surface of dried amorphous SiO2, with exposed Si atoms under strain and 1.4 free OH per square nanometre, O atom (bonded to C, and to Si of the surface) of intact adsorbed MeCHO, adsorbate coverage of 0.69 per nm² by r²SCAN on r²SCAN+rVV10 geometries (remark: one small patch, and a learned potential made the glass; the surface is metastable, as it has a lower form; at best metastable, as a reacted form is lower) => Bader charge of O (ground state) -1.26 e
the reaction Ru(PhEt)(chd)* + O* → Ru(PhEt)* + cyclo[CH(O)CH2CH2CHCHCH]* on Ru(0001) precovered with 7.5 O per nm², 1.59 nm² cell, PhEt: ethylbenzene, chd: 1,3-cyclohexadiene by optB88-vdW//rev-vdW-DF2 (remark: the same calculation in rev-vdW-DF2 missed its lab check on clean surfaces' barriers; the clean surface's value is doubtful; only an estimate, as no saddle converged; the clean surface's cell may differ in width; it binds differently on the clean surface) => energy of the transition state less that on the clean surface, both relative to the gas 1.82 eV
β-Si3N4 (P63/m), Si-site Ga (Ga_Si), charge 0, spin 1/2, about Cs symmetry, nucleus: N with 3 Si at 1.74 to 1.76 Å, 2.82 Å from the atom with the most spin, mean of 2 alike by r²SCAN on HSE06 geometries => quadrupole coupling eQVzz/h of ¹⁴N -1.29 MHz, net spin on the atom (in its Voronoi cell) 0.109 electrons
amorphous InGaZnO4 with a low mass density of 5.53 g cm⁻³, O atom (bonded to 2 In and 1 Ga; 3.73 Å from the defect) at interstitial H (charge +1; as a hydroxyl; nearest metals In at 2.6 Å, In at 2.7 Å, Zn at 2.8 Å, Zn at 3.0 Å and In at 3.1 Å) by LAK on r²SCAN geometries (remark: such values missed their lab check; a learned potential made the glass) => quadrupole coupling C_Q of ¹⁷O 4.99 MHz
hydrogen interstitial near the heterointerface of an amorphous Al2O3 film on amorphous SiO2, d = 1.5 Å from interface 2 into a-SiO2, bonding: 1 O (q = +1), 1 Al (q = -1) by HSE (remark: one site in one model; a metastable level; its depth differs with its charge; this method missed its lab check) => transition level above valence band of amorphous Al2O3 (0/-1) 1.83 eV, transition level below conduction band of amorphous Al2O3 (0/-1) 3.61 eV, transition level above valence band of amorphous SiO2 (0/-1) 2.31 eV, transition level below conduction band of amorphous SiO2 (0/-1) 5.16 eV
baddeleyite-type HfO2, substitutional Tc on the Hf site, net spin 3 μB at charge 0 and 2 μB at charge -1 by HSE (remark: such energies were too low in their lab check) => vertical emission energy if radiative (electron capture at charge 0) 0.97 eV, vertical photoionization energy (electron release from charge -1) 2.67 eV
an O vacancy holding one H in amorphous In-Ga-Zn oxide (In:Ga:Zn = 1:3:6), mean over 3 sites with 2 Ga + 2 Zn around the site by HSE (remark: a learned potential made the glass; not checked against measurements; the RPA puts such levels lower in energy; some of its traps are shallow in r2SCAN, and may ionise in a larger cell) => transition level below conduction band (+1/-1) -0.30 eV, transition level below conduction band (+1/-1, after any downhill hop at each charge) -0.40 eV
monoclinic (P21/c) ZrO2 with Al on 3.12% of the cation sites, Gd on 3.12% of the cation sites and compensating vacancies on 1.56% of the O sites, stress-free, one quasi-random Zr30AlGdO63 cell by DFT-LDA (remark: not checked against measurements) => energy relative to the polar Pca21 phase -38.1 meV per formula unit
amorphous Al2O3 with 7.2 OH/nm², MoCl5 adsorbed on a full inhibitor layer of 1,3-diisopropylimidazol-2-ylidene (bound by IiPr → IiPr*; 0.9 per nm²), A = 1.11 nm², P = 10 Pa by transition-state theory on rev-vdW-DF2//r²SCAN+rVV10 (remark: not checked against measurements; one patch of a glass that a learned potential made; the slab has a lower form; with estimated vibrations) => log10 of the equilibrium fractional coverage by the intact molecule, ignoring reactions (400 °C) -2.0
gas-phase dissociative ionization e⁻ + GaH3(py) → GaH3⁺ (as loosely held pieces) + pyridine + 2 e⁻, py: pyridine by B2GP-PLYP-D3(BJ)//ωB97X-D3(BJ) (remark: not checked against measurements) => thermochemical threshold energy at 0 K 11.13 eV
fcc Cu(100) roughened by 0.25 monolayer of its own atoms on random lattice sites, mean of 2 samples, 102 Å² surface cell by PBEsol + Boltzmann transport (remark: the same calculation in r2SCAN missed its lab check) => diffuseness 1 - p of electron scattering (share of drift momentum lost, 0 if specular) 0.387, added resistivity times thickness per surface of a thick film 4.44 μΩ cm nm
H-capped Si(111) (one H per first-layer Si) functionalized with 7.8 F per nm² by displacement of H, recoil ejection of F from the surface, topmost F, bonded to 1 surface Si atom, initial velocity along the outward normal, 1.15 nm² supercell, T = 0 K by r²SCAN molecular dynamics (remark: not checked against measurements) => outward kinetic energy left to the F once it has escaped (estimated after a recoil of 6.778 eV) 0.15 eV, outward kinetic energy left to the F once it has escaped (estimated after a recoil of 8.312 eV) 1.99 eV
Ti(CH3CH(CH3)O)3 surface species on the Al-terminated (110) face of Al3Ti by rev-vdW-DF2 => shortest bond from adsorbate Ti to surface Ti 2.80 Å, shortest bond from adsorbate Ti to surface Al 2.88 Å, shortest bond from adsorbate O to surface Al 1.90 Å, C-C bond length within the adsorbate 1.52 Å, longest Ti-O bond length within the adsorbate 1.96 Å, longest C-O bond length within the adsorbate 1.46 Å
pair of neutral Ga and Kr atoms in vacuum, lowest electronic state found, relative to the separated-atom limit by scalar-relativistic CCSD(T) (remark: not checked against measurements) => interaction energy (1.4 Å apart) 27.56 eV, interaction energy (1.5 Å apart) 19.11 eV, interaction energy (1.6 Å apart) 13.36 eV, interaction energy (1.8 Å apart) 6.693 eV, interaction energy (2 Å apart) 3.463 eV, interaction energy (2.2 Å apart) 1.824 eV
the third transition state in the aqueous cleavage of the Si-Si bond of SiH2(OH)-SiH(SiH3)2 (a cluster model of silicon) by F⁻, 3 further explicit waters, etchant at 1 mol/L, associative path; at this point: H transfer by B3LYP-D4/C-PCM => Si-Si distance (bond to the leaving group) 4.158 Å, magnitude of the imaginary frequency 898 cm-1
B4C (Cm), interstitial F by HSE (remark: a lower state may be missing; the host's gap may be too narrow; this method missed its lab check) => transition level above valence band (+1/-1) 2.89 eV, transition level below conduction band (+1/-1) 0.91 eV
(10-10)-oriented 180° wall in LiNbO3 (R3c), X-type domain wall, biaxial strain -2% (⊥ c) by r²SCAN (remark: not checked against measurements) => wall energy 209.3 mJ/m², barrier for the whole wall to move one step 30.3 mJ/m², change in polarization across the wall 175.0 μC/cm²
Co (P63/mmc), Sn on Co's site at the basal ⟨a⟩ edge dislocation, b = 1/3⟨11-20⟩, line direction ⟨1-100⟩, slip plane (0001), one defect per 8.7 Å of dislocation line by r²SCAN on RPBE geometries (remark: this method missed its lab check in other metals; this method wrongly puts fcc cobalt below hcp) => binding energy to the dislocation (positive if they attract) 0.38 eV
Al3Zr (Pm-3m), 0.2 at% Zr above stoichiometry by PBEsol + transition-state theory with r²SCAN vibrations (remark: the same calculation in r2SCAN missed its lab check on diffusion in compounds; a lower path may exist) => Arrhenius activation energy at 300 °C of the net-transport (not tracer) diffusivity of Zr 1.48 eV, log10 of the net-transport (not tracer) diffusivity of Zr in cm²/s at 100 °C -25.5, log10 of the net-transport (not tracer) diffusivity of Zr in cm²/s at 300 °C -18.6, log10 of the net-transport (not tracer) diffusivity of Zr in cm²/s at 400 °C -16.6
one He atom on free-standing monolayer 1H-MoS2 with two S vacancies, one in each face and as close as they can be by transition-state theory on HSE06-D3(BJ) on r²SCAN+rVV10 geometries (remark: not checked against measurements; bonds of the sheet break open; rough, by a factor of ten or more; no tunnelling) => log10 of the rate of crossing the barrier through the sheet in s⁻¹ (per opening, from the gas at 1 bar, 25 °C) -61.3, log10 of the rate of crossing the barrier through the sheet in s⁻¹ (per opening, from the gas at 1 bar, 400 °C) -23.4
amorphous Al2O3 on monolayer MoS2, Al atom (bonded to 6 O at 1.83 to 1.97 Å; 5.9 Å into the amorphous Al2O3 from the interface) in a stack by PBEsol ΔSCF on HSE06+D3(BJ) geometries (remark: atoms' shifts narrowly missed their lab check; one small model of the interface; the frozen core made Al's shifts 12% off in test molecules) => core-level Al 2p binding-energy shift (relative to the mean line inside the amorphous Al2O3) -0.38 eV, initial-state part of the Al 2p shift (relative to the mean line inside the amorphous Al2O3) -0.35 eV, final-state (screening) part of the Al 2p shift (relative to the mean line inside the amorphous Al2O3) -0.03 eV
reaction Rh(C2H4)2Cp(g) + 9 O2(g) → Rh(s) + 9 CO2(g) + 13/2 H2(g) by rev-vdW-DF2 (remark: this method missed its lab check, putting depositions too far uphill) => electronic reaction energy -36.20 eV, reaction free energy with each gas at 1 bar (200 °C) -39.87 eV, reaction free energy with each gas at 1 bar (300 °C) -40.45 eV, reaction free energy with each gas at 1 bar (400 °C) -41.06 eV
the gas-phase ligand exchange Cu(hfac)(vtms) + AlH3 → CuH(vtms) + AlH2(hfac), hfac: hexafluoroacetylacetonate, vtms: vinyltrimethylsilane, SiC5H12 by r²SCAN-D4//ωB97X-D3(BJ) (remark: not checked against measurements) => reaction enthalpy at 298 K -58.8 kJ/mol
non-crystalline In–Ga–Zn oxide with [In]:[Ga]:[Zn] = 2:1:1, O atom (of those within 4 Å) whose 1s level changes most at interstitial H (charge -1) by LAK on r²SCAN geometries (remark: such values missed their lab check; a learned potential made the glass; some sites include a lasting rearrangement of the glass; most sites probably have a lower form) => size of the quadrupole coupling C_Q of ¹⁷O (mean over 27 sites) 3.46 MHz, size of the quadrupole coupling C_Q of ¹⁷O (lowest of 27 sites) 1.31 MHz, size of the quadrupole coupling C_Q of ¹⁷O (highest of 27 sites) 5.21 MHz, scatter (1σ) of the size of the quadrupole coupling C_Q of ¹⁷O (over 27 sites) 1.19 MHz, size of the quadrupole coupling C_Q of ¹⁷O (mean over the 3 sites where it's bonded to 2 In, 1 Ga and 1 Zn) 2.01 MHz, size of the quadrupole coupling C_Q of ¹⁷O (mean over the 5 sites where it's bonded to 2 In and 1 Zn) 4.15 MHz
HfCl4 adsorbed on the bare (111) surface of Ge in a (2×2) adatom plus rest-atom reconstruction, associative (non-dissociative) adsorption at 0.60 nm⁻² by ωB97M-V//r²SCAN+rVV10 (remark: the same calculation in r2SCAN+rVV10 missed its lab check) => adsorption energy (negative if bound) -1.21 eV
the aqueous cleavage of the P-O bond of PO(OH)2-OPO(OH)2 (a cluster model of phosphosilicate glass) by HF, 3 further explicit waters, etchant at 1 mol/L, associative path by r²SCAN-D4/SMD//B3LYP-D4 (remark: this method missed its lab check; in ωB97M-V/SMD it lies below a neighboring minimum, so is no barrier from that side) => Gibbs energy of the second transition state relative to the separated reactants (H transfer, 25 °C) 19.1 kJ/mol
gas-phase reaction As(SH)3 → As(SH)2 + SH by a collision-limit estimate on PBE0-D3(BJ) (remark: not checked against measurements) => log10 of an upper bound on the high-pressure rate constant in s⁻¹ (200 °C) -8.4, log10 of an upper bound on the high-pressure rate constant in s⁻¹ (300 °C) -3.8, log10 of an upper bound on the high-pressure rate constant in s⁻¹ (400 °C) -0.6
gaseous [MgBr2]2, name: magnesium dibromide dimer by ωB97M-V without VV10//ωB97X-D3(BJ) => dipole moment 0.02 D
3C-SiC (F-43m), Ir on C's site, charge +1, no free-carrier scattering, 1e20 defects/cm³ by PBEsol (partly with r²SCAN force constants) + T-matrix and Boltzmann transport (remark: the same calculation in r2SCAN missed its lab check on dopants that give free carriers; from a small supercell, whose images affect the defect strongly) => mean phonon-defect scattering rate from the mass change alone (2 THz) 5.5 ns⁻¹, mean phonon-defect scattering rate from the mass change alone (3 THz) 89 ns⁻¹, mean phonon-defect scattering rate from the mass change alone (4 THz) 820 ns⁻¹, mean phonon-defect scattering rate from the mass change alone (6 THz) 110 ns⁻¹, mean phonon-defect scattering rate from the mass change alone (8 THz) 65 ns⁻¹, mean phonon-defect scattering rate from the mass change alone (12 THz) 94 ns⁻¹
atomic S adsorbed on hydroxylated monoclinic ZrO2(-111), with 4.5 bridging OH per nm², coverage 0.75 per nm² by rev-vdW-DF2//r²SCAN+rVV10 (remark: not checked against measurements) => adsorption energy (negative if bound) -2.42 eV
aqueous conversion of [Ag(C3H4N2)(H2O)3]⁺ (roughly tetrahedral, singlet, ligand bound by 1 ring N, protonated at ring N) to [Ag(C3H4N2)(H2O)]⁺ (linear, singlet, ligand bound by 1 ring N, protonated at ring N), balanced by liquid water; ligand, in any protonation state: pyrazole by LC-ωPBE-D3(BJ)/SMD//B3LYP-D4 with no outer waters (remark: not checked against measurements) => standard Gibbs energy change at 25 °C -19.8 kJ/mol
non-crystalline In–Ga–Zn oxide with [In]:[Ga]:[Zn] = 1:2:1, Ga atom (bonded to 4 O at 1.81 to 1.92 Å) (the 3rd highest in coupling of 3 such), melt-quench model no. 2, without defects by HSE06 on r²SCAN geometries (remark: such values missed their lab check; a learned potential made the glass; the sign means little, as η is near 1) => quadrupole coupling C_Q of ⁷¹Ga -22.6 MHz